When TiCoMnO<sub>4</sub> (Cmcm, no. 63) is calculated with PBE+U, the enthalpy of formation is -2.38 eV per atom.
We ran optB86b-vdW on WS<sub>2</sub> (P6<sub>3</sub>/mmc, no. 194) ((0001) biaxial strain, ε = +1.2%) and found that its calculated smallest valence-to-conduction band gap at the same k-point is 1.654 eV. Experimentally, unstrained WS2 (P63/mmc) has a smallest direct gap of 2.0 eV (300 K, A exciton transition energy, exciton binding not added).
When MoWN<sub>2</sub> (Pmm2, no. 25) is calculated with AM05, the volume is 10.0 A^3/atom.
We ran optB88-vdW on Li4TaBiV2O12 (R3) (+2.4% biaxial strain in the (0001) plane) and found that its calculated band gap is 1.47 eV.
We ran r²SCAN on HfWO4 (Pc) (+3.6% shear strain between [001] and [010]) and found that its density of states within about 0.4 eV of the Fermi energy is 0.319 states/eV per atom.
We ran MACE-MPA-0 (machine-learned potential) on NaSrIn3P4 (P-43m) (remark: without LO-TO splitting) and found that its highest phonon wavenumber at q = 0 (without LO–TO splitting) is 351 1/cm.
When MgZnO2 (R-3m) is calculated with LDA, the volume is 9.2 A^3/atom.
When AlBN<sub>2</sub> (P-4m2, no. 115) (-3.6% biaxial strain in (001), no Poisson relaxation) is calculated with LDA (VWN) (remark: doubtful), the directional harmonic mean hole mass ⟨1/m<sub>h</sub>*⟩⁻¹ is 0.860 m0.
When PbGe7 (P3m1) (at 2 GPa) is calculated with PET-OMAD-S (machine-learned potential), the volume is 24.0 A^3/atom.
When Cd<sub>2</sub>As<sub>3</sub>I (C2/c, no. 15) is calculated with HSE06@PBE, the calculated band gap is 1.23 eV.
When ScInAlN3 (P3m1) is calculated with LDA, the calculated smallest valence-to-conduction band gap at the same k-point is 2.142 eV.
When O3-CrNaO<sub>2</sub> is calculated with PBE+U, the volume is 10.7 A^3/atom.
When NbTaHf<sub>6</sub>C<sub>8</sub> (C2/m, no. 12) is calculated with GGA-PBEsol, the density of states within about 0.4 eV of the Fermi energy is 0.224 states/eV per atom.
When a free-standing 2D crystal of MoSSe (-3% in-plane biaxial strain) is calculated with HSE06@PBE, the calculated smallest valence-to-conduction band gap at the same k-point is 2.087 eV.
We ran GGA-PBEsol on SnSi<sub>5</sub>Ge<sub>6</sub> (C2, no. 5) and found that its enthalpy of formation is 0.04 eV per atom.
We ran GGA-PBEsol on Li3AgBr4 (R-3m) and found that its enthalpy of formation is -1.34 eV per atom.